Calculated properties

AuGaTe2 (space group I-42d) / r²SCAN / enthalpy of formation -0.3 eV per atom